Relaxed structures from a DFT study of As on Te's site next to a vacancy of Cd in CdTe (F-43m)

They can include metastable forms and reference structures, such as a clean host or a free molecule. Learned potentials proposed many of the starting structures, and made any amorphous part.

A periodic cell (AsCd127Te127, charge -2, net moment 1 μB), relaxed in r2SCAN:
255
Lattice="-13.1149 13.1149 13.1149 13.1149 -13.1149 13.1149 13.1149 13.1149 -13.1149" pbc="T T T"
Cd 9.853 13.118 -9.85
Te 8.197 8.196 -8.192
Te 14.751 8.205 -8.2
Te 11.483 11.473 -8.2
Te 8.203 14.753 -8.2
Cd 13.116 6.565 -6.56
Cd 9.843 9.837 -6.56
Cd 6.561 13.12 -6.556
Te 14.753 4.92 -4.915
Te 4.916 8.185 -4.91
Te 11.464 8.186 -4.909
Te 8.198 11.474 -4.915
Te 14.752 11.474 -4.917
Te 4.918 14.761 -4.918
Cd 13.103 3.278 -3.278
Cd 19.687 3.275 -3.273
Cd 3.278 6.503 -3.279
Cd 9.808 6.53 -3.281
Cd 16.394 6.561 -3.275
Cd 6.556 9.824 -3.278
Cd 13.109 9.831 -3.278
Cd 3.279 13.117 -3.279
Cd 9.839 13.115 -3.275
Cd 6.553 16.41 -3.273
Te 14.755 1.642 -1.637
Te 4.91 4.867 -1.648
Te 11.466 4.913 -1.631
Te 18.037 4.919 -1.638
Te 1.647 8.185 -1.642
Te 8.191 8.188 -1.631
Te 14.753 8.198 -1.632
Te 4.92 11.476 -1.638
Te 11.476 11.475 -1.632
Te 1.639 14.761 -1.64
Te 8.197 14.759 -1.639
Te 4.913 18.052 -1.644
Te 1.651 21.348 -1.622
Cd 0.092 0.111 -0.083
Cd 3.17 3.152 -0.127
Cd 13.103 0.001 -0.002
Cd 19.687 0.006 -0.004
Cd 9.792 3.251 -0.028
Cd 16.392 3.285 0.006
Cd 0.006 6.54 0.005
Cd 6.529 6.514 -0.028
Cd 13.104 6.558 0.008
Cd 3.279 9.824 -0.002
Cd 9.836 9.826 0.008
Cd 0.001 13.12 0.003
Cd 6.563 13.114 0.005
Cd 3.285 16.41 -0.005
Cd 0.019 19.704 -0.02
Te 14.753 -1.636 1.64
Te -1.623 1.635 1.631
Te 4.91 1.631 1.589
Te 11.467 1.648 1.634
Te 18.037 1.641 1.64
Te 1.66 4.884 1.605
Te 8.194 4.916 1.637
Te 14.757 4.927 1.648
Te -1.634 8.196 1.639
Te 4.926 8.188 1.634
Te 1.642 11.474 1.64
Te 8.205 11.479 1.647
Te -1.643 14.753 1.646
Te 4.919 14.759 1.639
Te 1.636 18.039 1.638
Te -1.636 21.315 1.641
Te 11.485 8.207 1.657
Cd 3.279 0 3.224
Cd 6.529 3.251 3.235
Cd 0.026 22.978 3.245
Cd 13.116 -3.281 3.286
Cd 19.677 -3.277 3.279
Cd 9.809 -0.002 3.251
Cd 16.394 0.004 3.281
Cd 0.006 3.284 3.261
Cd 13.104 3.287 3.278
Cd 19.673 3.287 3.284
Cd 3.276 6.53 3.251
Cd -3.281 6.564 3.284
Cd 9.832 6.554 3.275
Cd 16.38 6.584 3.305
Cd -0.002 9.837 3.285
Cd 6.565 9.826 3.278
Cd 13.12 9.842 3.332
Cd -3.292 13.118 3.295
Cd 3.282 13.115 3.281
Cd 9.862 13.101 3.305
Cd 0.001 16.399 3.279
Cd 6.565 16.395 3.284
Cd -3.273 19.678 3.277
Cd 3.281 19.69 3.265
Te 8.197 -4.912 4.917
Te 14.751 -4.921 4.926
Te 4.916 -1.631 4.906
Te 11.464 -1.63 4.907
Te 18.033 -1.639 4.922
Te 1.647 1.637 4.906
Te 8.192 1.648 4.909
Te 14.753 1.647 4.919
Te -1.634 4.919 4.917
Te 4.926 4.913 4.909
Te 11.485 4.936 4.928
Te 18.035 4.926 4.922
Te -4.916 8.201 4.921
Te 1.648 8.186 4.906
Te 8.214 8.207 4.928
Te -1.642 11.473 4.925
Te 4.925 11.475 4.919
Te -4.926 14.75 4.934
Te 1.64 14.754 4.921
Te 8.204 14.757 4.921
Te -1.64 18.034 4.923
Te 4.916 18.04 4.914
Te 14.796 8.24 4.96
Te 11.517 11.518 4.961
Cd 3.285 -3.27 6.546
Cd 0.008 0.006 6.546
Cd 6.556 0.001 6.545
Cd 3.279 3.277 6.545
Cd 9.836 3.287 6.547
Cd 6.565 6.557 6.547
Cd 6.562 -6.557 6.558
Cd 9.843 -3.281 6.558
Cd 16.399 -3.29 6.565
Cd 13.109 0.002 6.552
Cd -3.279 3.284 6.558
Cd 16.387 3.299 6.565
Cd -6.577 6.589 6.577
Cd -0.002 6.565 6.558
Cd 13.12 6.611 6.563
Cd 3.28 9.831 6.552
Cd 9.889 9.842 6.563
Cd -3.312 9.863 6.584
Cd -0.011 13.121 6.565
Cd 6.577 13.109 6.565
Cd -6.639 13.226 6.649
Cd -3.295 16.399 6.564
Cd 3.283 16.398 6.558
Cd -6.552 19.655 6.564
As 14.637 11.361 8.08
Te 4.918 -4.914 8.197
Te 11.483 -4.921 8.194
Te 8.198 -1.636 8.195
Te 14.752 -1.638 8.195
Te -1.636 1.64 8.197
Te 4.92 1.642 8.197
Te 11.476 1.647 8.196
Te -4.92 4.924 8.193
Te 1.642 4.919 8.195
Te 8.205 4.927 8.2
Te 14.757 4.942 8.2
Te -8.18 8.233 8.209
Te -1.642 8.204 8.194
Te 4.925 8.198 8.196
Te 11.517 8.24 8.239
Te -4.957 11.48 8.201
Te 1.64 11.474 8.195
Te 8.219 11.479 8.2
Te -1.651 14.752 8.205
Te 4.924 14.755 8.197
Te -4.952 17.999 8.217
Cd -6.684 16.267 9.727
Cd 9.853 -6.571 9.839
Cd 6.561 -3.277 9.841
Cd 13.123 -3.29 9.842
Cd 3.279 0.001 9.838
Cd 9.839 0.004 9.836
Cd 0.001 3.282 9.84
Cd 6.563 3.285 9.835
Cd 13.122 3.299 9.83
Cd -3.292 6.574 9.838
Cd 3.282 6.56 9.836
Cd 9.862 6.584 9.822
Cd 16.391 6.621 9.834
Cd -0.011 9.844 9.842
Cd 6.577 9.844 9.83
Cd 13.26 9.984 9.796
Cd -3.333 13.115 9.836
Cd 3.281 13.116 9.836
Cd 9.898 13.114 9.834
Cd 13.207 -9.919 9.946
Cd -6.639 9.928 9.947
Te -8.392 11.622 11.28
Te 11.492 -8.206 11.47
Te 8.203 -4.921 11.473
Te 4.918 -1.639 11.481
Te 11.479 -1.639 11.475
Te 1.639 1.64 11.481
Te 8.197 1.641 11.48
Te -1.643 4.925 11.473
Te 4.919 4.919 11.48
Te 11.479 4.926 11.478
Te -4.926 8.213 11.471
Te 1.64 8.201 11.475
Te 8.204 8.201 11.478
Te -1.651 11.484 11.473
Te 4.924 11.476 11.476
Te 11.51 11.489 11.493
Te -4.968 14.746 11.467
Te 8.214 14.75 11.471
Cd -9.726 9.928 13.032
Cd -6.684 13.006 12.988
Cd 9.856 -9.835 13.115
Cd 6.558 -6.551 13.123
Cd 3.273 -3.271 13.134
Cd 9.836 -3.277 13.12
Cd 0.007 -0.006 13.134
Cd 6.553 0.006 13.13
Cd -3.273 3.28 13.123
Cd 3.285 3.275 13.13
Cd 9.842 3.287 13.115
Cd -6.557 6.577 13.115
Cd 0.001 6.558 13.12
Cd 6.565 6.563 13.116
Cd -3.295 9.843 13.12
Cd 3.283 9.838 13.119
Cd 9.866 9.856 13.096
Te -8.202 8.214 14.745
Te -11.471 11.48 14.715
Te -4.952 11.496 14.72
Te 8.201 -8.197 14.754
Te 4.921 -4.914 14.762
Te 1.642 -1.636 14.777
Te 8.195 -1.642 14.759
Te -1.636 1.642 14.762
Te 4.913 1.635 14.772
Te -4.918 4.923 14.754
Te 1.636 4.917 14.759
Te 8.196 4.918 14.759
Te -1.64 8.202 14.755
Te 4.916 8.193 14.761
Te 8.201 11.473 14.753
Cd 6.538 -3.259 16.425
Cd 0.019 3.26 16.424
Cd 6.558 3.279 16.413
Cd 3.281 6.544 16.41
Cd -3.273 6.556 16.399
Cd -6.552 9.843 16.377
Cd 3.277 -0.001 16.456
Te -1.636 4.92 18.036
Te 4.913 4.909 18.05
Te 4.935 -1.626 18.068
Te 1.651 1.657 18.068
Cd -3.249 3.26 19.691
Cd 0.027 6.523 19.699
Cd 3.237 -3.131 19.818
Cd 0.145 -0.039 19.819
Cd 3.389 3.196 19.764
Te -1.605 1.658 21.324
Te -4.913 4.917 21.308
Te 1.644 4.878 21.316
Te 4.723 1.444 21.458
Te 1.787 1.443 24.395

A periodic cell (AsCd127Te127, charge -2, net moment 1 μB), relaxed in HSE06:
255
Lattice="-13.1276 13.1276 13.1276 13.1276 -13.1276 13.1276 13.1276 13.1276 -13.1276" pbc="T T T"
Te 8.201 8.201 -8.203
Te 11.488 11.486 -8.21
Cd 13.128 6.565 -6.567
Cd 9.844 9.846 -6.567
Cd 6.563 13.13 -6.564
Te 8.2 4.92 -4.92
Te 14.77 4.923 -4.925
Te 11.487 8.206 -4.922
Te 8.205 11.488 -4.921
Te 4.923 14.774 -4.922
Cd 13.124 3.283 -3.283
Cd 19.708 3.285 -3.285
Cd 9.84 6.562 -3.283
Cd 16.409 6.569 -3.278
Cd 6.558 9.841 -3.283
Cd 13.123 9.851 -3.27
Cd 3.286 13.128 -3.278
Cd 9.849 13.125 -3.269
Cd 6.567 16.412 -3.271
Cd 3.282 19.732 -3.282
Te 8.197 1.642 -1.644
Te 4.92 4.922 -1.645
Te 11.489 4.927 -1.638
Te 18.051 4.923 -1.644
Te 8.204 8.207 -1.64
Te 14.771 8.21 -1.636
Te 4.931 11.492 -1.633
Te 11.49 11.491 -1.629
Te 1.642 14.774 -1.641
Te 8.211 14.772 -1.632
Te 4.919 18.06 -1.645
Cd 13.125 -0.001 -0.001
Cd 3.262 3.261 -0.032
Cd 9.838 3.281 -0.006
Cd 16.409 3.287 0.002
Cd 6.558 6.559 -0.006
Cd 13.124 6.578 0.013
Cd 3.281 9.841 -0.006
Cd 9.842 9.848 0.017
Cd 0 13.13 -0.001
Cd 6.587 13.122 0.023
Cd 3.293 16.412 0.003
Cd 0.015 19.707 -0.016
Te 8.204 -1.641 1.64
Te 14.767 -1.643 1.641
Te 4.92 1.642 1.633
Te 11.487 1.644 1.641
Te 18.053 1.638 1.637
Te 1.644 4.919 1.636
Te 8.204 4.924 1.641
Te 14.772 4.927 1.644
Te -1.639 8.201 1.636
Te 4.924 8.207 1.64
Te 11.492 8.216 1.649
Te 1.643 11.488 1.641
Te 4.932 14.773 1.647
Te 1.641 18.051 1.64
Te 8.23 11.5 1.667
Cd 3.276 -0.007 3.264
Cd 9.845 -0.002 3.281
Cd 16.409 0.003 3.28
Cd 22.978 0.004 3.267
Cd -0.005 3.277 3.267
Cd 6.558 3.281 3.274
Cd 13.123 3.296 3.287
Cd 19.686 3.289 3.282
Cd 3.281 6.561 3.276
Cd 9.845 6.58 3.281
Cd 16.39 6.594 3.303
Cd -0.004 9.846 3.28
Cd 6.581 9.848 3.278
Cd 3.294 13.125 3.285
Cd 0.001 16.41 3.281
Cd 6.605 16.381 3.31
Cd 3.293 19.688 3.278
Cd 0.006 22.978 3.264
Cd 13.021 9.935 3.363
Cd 9.957 13.024 3.394
Te 4.923 -1.642 4.917
Te 11.488 -1.643 4.924
Te 18.049 -1.642 4.923
Te 1.641 1.639 4.918
Te 8.205 1.644 4.923
Te 14.769 1.645 4.924
Te 21.333 1.64 4.919
Te -1.641 4.922 4.919
Te 4.926 4.927 4.925
Te 11.491 4.938 4.928
Te 18.048 4.93 4.921
Te 1.642 8.206 4.923
Te 8.213 8.216 4.928
Te 14.757 8.238 4.909
Te -1.646 11.486 4.924
Te 4.935 11.491 4.925
Te 1.642 14.767 4.924
Te 8.25 14.76 4.931
Te -1.645 18.05 4.923
Te 4.932 18.044 4.918
Te 1.642 21.332 4.917
Te 11.657 11.625 5.094
Cd 9.927 9.934 6.457
Cd 3.286 -3.287 6.563
Cd 9.849 -3.295 6.566
Cd 16.404 -3.294 6.559
Cd 0.001 -0.002 6.562
Cd 6.562 -0.001 6.561
Cd 13.129 0.001 6.565
Cd -3.282 3.282 6.565
Cd 3.281 3.283 6.56
Cd 9.85 3.296 6.559
Cd 16.404 3.299 6.57
Cd -6.58 6.58 6.58
Cd -0.003 6.564 6.564
Cd 6.577 6.578 6.56
Cd 13.13 6.621 6.567
Cd -3.3 9.851 6.57
Cd 3.294 9.851 6.559
Cd -0.001 13.126 6.565
Cd 6.615 13.127 6.564
Cd -3.296 16.404 6.559
Cd 3.295 16.406 6.566
Te 4.931 -4.932 8.199
Te 11.489 -4.935 8.2
Te 18.045 -4.928 8.208
Te 1.643 -1.643 8.205
Te 8.205 -1.643 8.203
Te 14.771 -1.642 8.207
Te -1.64 1.639 8.206
Te 4.921 1.64 8.205
Te 11.487 1.645 8.205
Te -4.924 4.923 8.204
Te 1.639 4.922 8.206
Te 8.207 4.927 8.208
Te 14.767 4.942 8.203
Te -1.646 8.204 8.206
Te 4.927 8.21 8.208
Te 11.473 8.238 8.193
Te -4.942 11.488 8.203
Te 1.642 11.484 8.207
Te 8.241 11.49 8.2
Te -1.646 14.767 8.205
Te 4.935 14.765 8.2
Cd 13.173 9.966 9.725
Cd 9.842 -6.581 9.843
Cd 16.384 -6.598 9.82
Cd 6.558 -3.282 9.85
Cd 13.123 -3.294 9.84
Cd 9.844 0.003 9.845
Cd 6.565 3.287 9.845
Cd 13.134 3.299 9.84
Cd 3.286 6.569 9.845
Cd 9.866 6.594 9.826
Cd -6.605 9.845 9.845
Cd 0 9.841 9.85
Cd 6.597 9.871 9.82
Cd -3.3 13.121 9.84
Cd 3.294 13.132 9.84
Cd 9.927 13.233 9.756
Cd -6.595 16.388 9.825
Cd 3.276 0.004 9.858
Cd 0.002 3.278 9.858
Cd -3.285 6.56 9.856
Te 11.492 -8.214 11.474
Te 8.204 -4.924 11.484
Te 14.772 -4.928 11.481
Te 4.917 -1.644 11.491
Te 11.487 -1.642 11.484
Te 1.636 1.638 11.499
Te 8.2 1.638 11.49
Te -1.645 4.916 11.496
Te 4.92 4.923 11.488
Te 11.485 4.93 11.484
Te -4.932 8.208 11.482
Te 1.635 8.196 11.495
Te 8.205 8.208 11.483
Te 14.74 8.228 11.463
Te -8.229 11.515 11.462
Te -1.646 11.485 11.486
Te 4.927 11.483 11.481
Te 11.473 11.498 11.452
Te 1.642 14.768 11.485
Te 8.213 14.763 11.474
Cd 9.845 -9.845 13.11
Cd 6.558 -6.558 13.132
Cd 13.124 -6.578 13.113
Cd 9.84 -3.282 13.129
Cd 6.549 0.003 13.141
Cd 3.28 3.285 13.145
Cd 9.846 3.289 13.122
Cd -6.557 6.556 13.134
Cd 6.568 6.569 13.121
Cd -9.846 9.845 13.086
Cd -3.285 9.835 13.13
Cd 3.286 9.846 13.122
Cd 9.866 9.865 13.096
Cd -6.58 13.112 13.111
Cd 6.577 13.131 13.113
Cd 3.257 -3.257 13.161
Cd 0.001 -0.001 13.179
Cd -3.254 3.254 13.169
Cd 0.005 6.54 13.151
Te -11.488 11.488 14.749
Te 11.492 -11.492 14.752
Te 8.205 -8.205 14.767
Te 4.92 -4.92 14.769
Te 1.637 -1.637 14.805
Te 8.2 -1.645 14.771
Te -1.633 1.632 14.814
Te 4.911 1.635 14.777
Te 11.483 1.641 14.769
Te -4.918 4.917 14.773
Te 1.627 4.897 14.794
Te 8.203 4.923 14.768
Te -8.209 8.208 14.759
Te -1.645 8.195 14.775
Te 4.92 8.203 14.768
Te 11.485 8.207 14.761
Te 8.208 11.483 14.763
Cd 9.838 -6.559 16.41
Cd 6.533 -3.263 16.43
Cd 9.831 0.004 16.414
Cd 6.547 3.282 16.409
Cd -3.254 6.522 16.437
Cd 3.28 6.546 16.406
Cd 9.846 6.569 16.402
Cd -6.561 9.834 16.406
Cd 0.002 9.832 16.412
Cd 6.566 9.846 16.404
Cd 3.192 0.106 16.491
Cd 0.103 3.17 16.521
Te 8.198 -4.921 18.049
Te 4.889 -1.63 18.037
Te -4.917 8.195 18.046
Te 8.189 1.636 18.055
Te -1.633 4.877 18.058
Te 4.911 4.914 18.055
Te 1.636 8.192 18.053
Te 1.502 1.47 18.221
Cd 3.193 3.2 19.585
Cd 3.162 -3.162 19.735
Cd 6.507 -0.003 19.694
Cd -6.541 6.54 19.697
Cd 0 6.512 19.692
Cd 6.549 6.55 19.688
Cd -3.17 3.17 19.794
Te -1.47 1.47 21.193
Te 4.899 -4.899 21.303
Te 4.889 1.654 21.321
Te -4.897 4.897 21.318
Te 1.637 4.886 21.328
As 1.809 -1.81 21.5
Cd 3.162 -0.045 22.853
Cd -0.106 3.2 22.883
Te 1.629 1.654 24.58
Cd 0.003 -0.004 26.197

A periodic cell (AsCd127Te127, charge -2, net moment 1 μB), relaxed in DD-r2SCAN (13.3% exact exchange):
255
Lattice="-13.0835 13.0835 13.0835 13.0835 -13.0835 13.0835 13.0835 13.0835 -13.0835" pbc="T T T"
Te 8.172 8.173 -8.173
Te 11.449 11.447 -8.181
Cd 13.084 6.543 -6.544
Cd 9.81 9.813 -6.544
Cd 6.54 13.086 -6.541
Te 8.173 4.904 -4.901
Te 14.721 4.906 -4.908
Te 4.901 8.173 -4.902
Te 11.449 8.179 -4.905
Te 8.177 11.45 -4.904
Te 4.906 14.725 -4.904
Cd 13.08 3.273 -3.271
Cd 19.644 3.273 -3.275
Cd 9.808 6.541 -3.27
Cd 16.355 6.547 -3.267
Cd 6.536 9.809 -3.27
Cd 13.079 9.818 -3.258
Cd 3.276 13.083 -3.265
Cd 9.815 13.082 -3.257
Cd 6.543 16.36 -3.259
Te 8.17 1.637 -1.637
Te 4.905 4.908 -1.636
Te 11.451 4.911 -1.631
Te 17.992 4.905 -1.64
Te 1.639 8.173 -1.64
Te 8.178 8.182 -1.632
Te 14.723 8.182 -1.631
Te 4.917 11.455 -1.624
Te 11.451 11.454 -1.623
Te 1.637 14.725 -1.635
Te 8.183 14.725 -1.625
Te 4.898 18.004 -1.642
Cd 13.08 -0.001 -0.001
Cd 3.253 3.251 -0.029
Cd 9.806 3.271 -0.004
Cd 16.355 3.275 0.001
Cd 6.537 6.539 -0.004
Cd 13.081 6.557 0.015
Cd 3.271 9.809 -0.005
Cd 9.81 9.817 0.02
Cd 0 13.086 -0.001
Cd 6.568 13.079 0.027
Cd 3.282 16.36 0.002
Te 14.716 -1.638 1.636
Te 4.904 1.637 1.63
Te 11.448 1.639 1.637
Te 17.993 1.632 1.631
Te 1.64 4.904 1.632
Te 8.178 4.909 1.637
Te 14.723 4.91 1.638
Te -1.633 8.173 1.631
Te 4.909 8.182 1.637
Te 11.454 8.191 1.645
Te 1.637 11.45 1.636
Te 4.916 14.725 1.642
Te 1.634 17.994 1.631
Te 8.209 11.466 1.668
Cd 3.265 -0.007 3.253
Cd 9.809 -0.002 3.269
Cd 16.354 0.003 3.27
Cd 22.901 0.004 3.257
Cd -0.005 3.266 3.257
Cd 6.537 3.271 3.265
Cd 13.079 3.285 3.276
Cd 19.62 3.277 3.271
Cd 3.271 6.541 3.267
Cd 9.813 6.56 3.272
Cd 16.336 6.571 3.291
Cd -0.004 9.813 3.269
Cd 6.56 9.817 3.269
Cd 3.284 13.082 3.274
Cd 6.585 16.326 3.3
Cd 0.001 16.357 3.269
Cd 3.282 19.623 3.266
Cd 0.006 22.902 3.253
Cd 12.977 9.903 3.355
Cd 9.935 12.977 3.394
Te 4.906 -1.637 4.901
Te 11.447 -1.637 4.907
Te 17.987 -1.637 4.908
Te 1.636 1.634 4.902
Te 8.178 1.639 4.907
Te 14.719 1.64 4.908
Te 21.261 1.635 4.903
Te -1.636 4.905 4.903
Te 4.91 4.911 4.91
Te 11.453 4.922 4.912
Te 17.987 4.912 4.905
Te 1.636 8.179 4.908
Te 8.186 8.191 4.913
Te 14.708 8.209 4.891
Te -1.641 11.447 4.908
Te 4.918 11.454 4.91
Te 1.636 14.719 4.907
Te 8.226 14.71 4.916
Te -1.639 17.989 4.907
Te 4.916 17.984 4.9
Te 1.637 21.26 4.901
Te 11.633 11.589 5.092
Cd 9.896 9.902 6.436
Cd 3.276 -3.277 6.542
Cd 9.815 -3.284 6.543
Cd 16.348 -3.284 6.538
Cd 0.001 -0.001 6.541
Cd 6.54 -0.001 6.54
Cd 13.084 0.001 6.543
Cd -3.274 3.273 6.544
Cd 3.27 3.272 6.539
Cd 9.817 3.285 6.538
Cd 16.348 3.289 6.549
Cd -0.003 6.543 6.543
Cd 6.556 6.557 6.54
Cd 13.086 6.601 6.545
Cd -3.289 9.818 6.549
Cd 3.283 9.818 6.538
Cd -0.001 13.082 6.543
Cd 6.596 13.082 6.543
Cd -3.286 16.349 6.538
Cd 3.284 16.351 6.543
Te 4.917 -4.918 8.17
Te 11.451 -4.919 8.171
Te 1.638 -1.638 8.178
Te 8.177 -1.638 8.176
Te 14.721 -1.636 8.18
Te -1.636 1.635 8.179
Te 4.903 1.634 8.179
Te 11.449 1.64 8.178
Te -4.911 4.911 8.176
Te 1.633 4.906 8.18
Te 8.179 4.91 8.182
Te 14.717 4.926 8.176
Te -1.642 8.177 8.179
Te 4.91 8.182 8.182
Te 11.432 8.209 8.167
Te -4.927 11.45 8.176
Te 1.635 11.445 8.18
Te 8.214 11.451 8.175
Te -1.641 14.718 8.178
Te 4.918 14.715 8.171
Cd 13.123 9.947 9.679
Cd 9.896 13.189 9.723
Cd 9.81 -6.561 9.808
Cd 16.33 -6.576 9.789
Cd 6.536 -3.272 9.816
Cd 13.079 -3.284 9.807
Cd 3.264 0.004 9.826
Cd 9.81 0.003 9.813
Cd 0 3.268 9.826
Cd 6.542 3.275 9.814
Cd 13.089 3.289 9.808
Cd -3.277 6.54 9.824
Cd 3.274 6.547 9.814
Cd 9.832 6.571 9.795
Cd 16.351 6.589 9.81
Cd -6.59 9.816 9.81
Cd -0.001 9.807 9.819
Cd 6.575 9.837 9.789
Cd -3.289 13.077 9.807
Cd 3.283 13.088 9.807
Cd -6.572 16.335 9.795
Te 11.454 -8.187 11.435
Te 8.178 -4.909 11.444
Te 11.449 -1.637 11.446
Te 11.446 4.912 11.447
Te -4.921 8.184 11.441
Te 8.175 8.178 11.447
Te 14.682 8.211 11.415
Te -1.642 11.446 11.449
Te 4.91 11.444 11.443
Te -8.211 11.484 11.415
Te 11.432 11.458 11.416
Te 1.636 14.718 11.446
Te 8.186 14.712 11.435
Te 4.901 -1.64 11.453
Te 1.629 1.632 11.461
Te 8.172 1.632 11.453
Te -1.642 4.9 11.458
Te 4.901 4.905 11.451
Te 1.627 8.166 11.46
Cd -9.816 9.816 13.036
Cd 9.813 -9.814 13.066
Cd 13.081 -6.556 13.069
Cd 6.537 -6.538 13.086
Cd 9.808 -3.272 13.084
Cd 3.246 -3.247 13.118
Cd 0.001 -0.001 13.138
Cd 6.526 0.002 13.098
Cd -3.243 3.242 13.128
Cd 3.266 3.273 13.103
Cd 9.812 3.277 13.079
Cd -6.537 6.536 13.089
Cd 0.004 6.515 13.111
Cd 6.544 6.546 13.08
Cd 13.098 6.563 13.063
Cd -3.277 9.801 13.086
Cd 3.274 9.812 13.079
Cd 9.832 9.83 13.054
Cd -6.563 13.068 13.063
Cd 6.556 13.085 13.069
Te 11.453 -11.454 14.703
Te 8.178 -8.179 14.716
Te 4.905 -4.905 14.718
Te 8.173 -1.64 14.721
Te 4.892 1.629 14.729
Te 11.444 1.635 14.72
Te -4.903 4.902 14.723
Te 8.174 4.905 14.721
Te -8.185 8.184 14.705
Te -1.642 8.167 14.725
Te 4.901 8.174 14.721
Te 11.446 8.179 14.713
Te -11.45 11.45 14.699
Te -4.911 11.449 14.715
Te 8.179 11.443 14.716
Te 1.632 -1.633 14.757
Te -1.627 1.626 14.768
Te 1.617 4.874 14.751
Cd 9.812 6.546 16.348
Cd -6.54 9.801 16.349
Cd 9.805 -6.537 16.355
Cd 6.512 -3.253 16.374
Cd 9.798 0.004 16.36
Cd 3.18 0.106 16.438
Cd 6.523 3.27 16.356
Cd -3.243 6.498 16.383
Cd 3.266 6.523 16.352
Cd 0 9.799 16.358
Cd 6.542 9.812 16.351
Cd 0.106 3.148 16.477
Te 8.17 -4.905 17.988
Te 4.873 -1.625 17.974
Te 8.161 1.63 17.996
Te -1.627 4.857 17.999
Te 4.892 4.897 17.997
Te -4.901 8.167 17.984
Te 1.629 8.165 17.994
Te 1.494 1.45 18.176
Cd 3.18 3.187 19.52
Cd 6.52 -6.521 19.641
Cd 6.482 -0.003 19.629
Cd -6.515 6.515 19.63
Cd 0.001 6.487 19.627
Cd 6.526 6.527 19.624
Cd 3.136 -3.137 19.666
Cd -3.149 3.148 19.732
Te -1.45 1.45 21.12
Te 4.872 -4.873 21.225
Te -4.875 4.874 21.243
Te 4.873 1.651 21.251
Te 1.632 4.869 21.258
As 1.779 -1.779 21.405
Cd 3.136 -0.04 22.762
Cd -0.106 3.187 22.807
Te 1.625 1.651 24.5
Cd 0.003 -0.003 26.108
